KO3I (P21/m): calculated and measured properties

Static dielectric constant. Calculations give 7.167 with GGA-PBEsol. Measurements give 16.9 (monoclinic, at 2 MHz).

Density. Calculations give 3.66 g/cm³ with r²SCAN and 3.76 g/cm³ with GGA-PBEsol. Measurements give 3.89 g/cm³ (monoclinic).

Formation energy. Calculations give -1.068 eV/atom with GGA-PBEsol, -1.143 eV/atom with MACE-MPA-0 (machine-learned potential), -0.959 eV/atom with r²SCAN and -0.809 eV/atom with AM05. Measurements give -508.2 kJ/mol, or -1.053 eV/atom (formation enthalpy, monoclinic, 298 K).